Computed values

Experimentally, Cu1 Ge1 La3 Se7 (P63) has a band gap of 2.0 eV (hexagonal, approximate value). HSE06 predicts that Cu1 Ge1 La3 Se7 [P6₃, hexagonal] has a computed min. direct gap of 2.25 eV.